Computed values

At the LAK on r2SCAN geometries level, a Ga atom (bonded to 4 O; 3.63 Å from the defect) at interstitial H (charge +1; as a hydroxyl; nearest metals Ga at 2.6 Å, In at 2.6 Å, Zn at 2.6 Å, Zn at 2.9 Å and Ga at 3.2 Å) in a-InGaZnO₄ (remark: such values missed their lab check; a learned potential made the glass; includes a lasting rearrangement of the glass) shows a quadrupole coupling C_Q of ⁷¹Ga of -11.7 MHz.
At the RPBE//rev-vdW-DF2 level, the decomposition of surface-bound CCCH(O)O to surface-bound CCCHO and oxygen adatom on Mo(321) shows an activation barrier from the adsorbed reactant of 0.07 eV.
At the ωB97M(2)//PBE0-D3(BJ) level, the gas-phase reaction InMe2(NHiPr) → InMe2 + NHiPr (remark: not checked against measurements) shows a bond dissociation enthalpy at 298 K of 302.4 kJ/mol.
At the DFT-r2SCAN level, F_O in amorphous In-Ga-Zn-O (In:Ga:Zn = 3:1:2) (at an O site originally bonded to Zn at 1.98 Å, Ga at 2.01 Å, In at 2.08 Å, In at 2.18 Å) (remark: a learned potential made the glass; not checked against measurements; one site in one model; may include the glass's own relaxation; in a larger cell the conduction band may take its electrons) shows a transition level below conduction band (+1/-1) of -0.76 eV.